At the hybrid DFT (HSE06) level, In8N3As5 in I-4m2, tetragonal shows an electronic density of states near the Fermi level (within about 0.4 eV) of 0.136 states/eV per atom.

At the r²SCAN+SOC level, TiTa4 in R-3m, rhombohedral shows an electronic density of states near the Fermi level (within about 0.4 eV) of 1.424 states/eV per atom.

According to r²SCAN+SOC, a neutral scandium interstitial in Sc8Ta in I4/mmm, tetragonal (simulation box of 27 atoms) has an electronic density of states near the Fermi level (within about 0.4 eV) of 1.284 states/eV per atom.

According to DFT (r2SCAN), a copper-on-indium substitution in D022 Pd3In (on 1 of 8 sublattice sites) has an electronic density of states near the Fermi level (within about 0.4 eV) of 0.656 states/eV per atom.

According to HSE12, a zinc-on-gold substitution (next to 6 Bi and 2 Cu) in Au2Cu4Sn3Bi3 in P3m1, trigonal (on 1 of 6 sublattice sites) has an electronic density of states near the Fermi level (within about 0.4 eV) of 0.347 states/eV per atom.

According to r²SCAN+rVV10+SOC, Ga substituting for Al (site 2 of 2) in TiNb2Ru6Al3 in C2/m (1 in 6) has an electronic density of states near the Fermi level (within about 0.4 eV) of 0.469 states/eV per atom.

At the DFT-LDA level, a zirconium-on-tantalum substitution (next to 6 Nb, 6 Ta and 2 W) in Ta5Nb5W2 in C2/m, monoclinic (on 1 of 15 sublattice sites) shows an electronic density of states near the Fermi level (within about 0.4 eV) of 1.159 states/eV per atom.

At the r²SCAN+rVV10 level, a neutral indium interstitial in La3Pt2NiIn3 in P31m, trigonal (simulation box of 27 atoms) (remark: doubtful: the average over energy may be far from the value at the Fermi level itself, and can even change the other way) shows an electronic density of states near the Fermi level (within about 0.4 eV) of 0.538 states/eV per atom.